Calculated properties

| compound | system | theory | remark | net Cu GPC at 100 °C [atoms/nm²] | net Cu GPC at 200 °C [atoms/nm²] |
|---|---|---|---|---|---|
| thermal ALD of Cu on Cu(111) from Cu(P(CH3)3)(acac), then HCOOH | doses: 10 Pa for 2 s then 100 Pa for 10 s, with 5 s purges, acac: acetylacetonate | a mean-field microkinetic model on optB88-vdW//rev-vdW-DF2 (worse than guessing on published processes) | this model missed its lab check; the model has no sink for the precursor's carbon, so any that stays limits growth; unlimited, CVD-like growth from an endless supply of gas | 59000 | 76000 |